Computed values

crystal; symmetry; method; remark; heat of formation [eV atom⁻¹]
Hf3PtRu2; P4/mmm; r2SCAN; -; -0.9
I5Li3Tl2; C2/m; r2SCAN; -; -1.2
Hg2Mg3SSe4; R3m; HSE06; -; -1.0
CaLaNi; I4mm; rMS-RPBEl; -; -0.1
Cd3MgSe2Te2; Cmm2; LDA; -; -0.6
H2K2S; C2/c; HSE06; -; -0.7
Ca2In; I4/mmm; r2SCAN; -; -0.4
BCo2ScSi; I4mm; r2SCAN+rVV10; -; -0.6
I6InNa2Y; R3; HSE06; -; -1.4
CdMg2O8Sn2Zn; Imm2; SevenNet-l3i5 (machine-learned potential); -; -1.9
Hf2V3Pt; R-3m; PBEsol; -; -0.5
Ti7In; Fm-3m; PET-MAD-S 1.6 (machine-learned potential); -; -0.1
As4B5N; Imm2; HSE06; -; 0.0
Ba2BrLiO2; R-3m; r2SCAN; -; -2.5
O4SSe3Te4; Cm; rVV10; -; -0.5
Fr2AgCl5; P4/mmm; r2SCAN; -; -1.4
Pt6SnSb; Fm-3m; r2SCAN; -; -0.2
CaIn2La4N2Sr; I4/mmm; r2SCAN; -; -1.0
Au4InSr; F-43m; HSE06; doubtful: it includes the strain energy of another functional's geometry; -0.4
Zn2ZrO4; Imma; r2SCAN+D3(BJ); -; -2.4
SrErAu2Ga2; P-3m1; MACE-MPA-0 (machine-learned potential); -; -0.7
AgCoTi; I4mm; SCAN+rVV10; -; -0.1
Hf2InV; P4/mmm; PBEsol; -; -0.1
Br6HfRu; P-31m; vdW-DF; -; -1.3